[DFT (PBEsol)] C54 TiSi2 [Fddd], vacancy of Si (remark: not checked against measurements): relaxation volume ΔV_rel = -1.1 Å3, slope of the defect formation energy versus biaxial strain in the (001) plane (tensile positive) = 25 meV/%, dE_f/dε (uniaxial stress ∥ [100], tensile ε > 0) = -1 meV/%
[ωB97M-V//ωB97X-D3(BJ)] gaseous CFCl, name: chlorofluoromethylene: C(2p) character of the hole left by vertical ionisation = 33 %, C(2s) character of the hole left by vertical ionisation = 29 %, Cl(3p) character of the hole left by vertical ionisation = 24 %, F(2p) character of the hole left by vertical ionisation = 10 %, r_rms (ionized orbital, vertical ionization) = 1.4 Å
[LAK ΔSCF on r²SCAN geometries] underdense amorphous InGaZnO₄ of density 4.75 g/cm³, Zn atom (neighbours O at 1.92, 2.00 and 2.08 Å; H at 1.67 Å; nearest metal Ga at 2.95 Å; 1.67 Å from the defect) at interstitial H (charge -1; as H on metal; nearest metals Zn at 1.7 Å, In at 2.1 Å, Zn at 2.9 Å, In at 2.9 Å and Ga at 3.3 Å) (remark: not checked against measurements; a learned potential made the glass; usually not the lowest form at this charge; without the cell's charged background, about 0.2 eV higher per unit of positive charge): Zn 2p core-level binding energy shift relative to the Zn average in the defect-free film = -0.15 eV
[ωB97M-V//ωB97X-D3(BJ)] gas-phase DEA reaction SiHFBrI + e⁻ → SiHBrI⁻ + F (remark: not checked against measurements): reaction threshold energy from thermochemistry at 0 K = 3.66 eV